{"formula": "Ba3Bi2Li3Sb", "sg": "P-62m", "xc": "WC", "mean atomic volume [Å³/atom]": 32.6}
{"formula": "Al2Au3NiZr2", "sg": "P3m1", "case": "neutral zirconium monovacancy (next to 6 Al, 7 Au and 1 Ni), 32-atom host supercell, chemical potentials taken from the elemental phases", "xc": "DFT (r2SCAN)", "energy of formation [eV]": 2.80}